Computed values

Y4HfZr3O14 (space group R-3m) by PW91 (remark: doubtful: it includes the strain energy of another functional's geometry) → excess enthalpy over a mechanical mixture of Fd-3m Y2Hf2O7 and Fd-3m Y2Zr2O7 0.166 meV/atom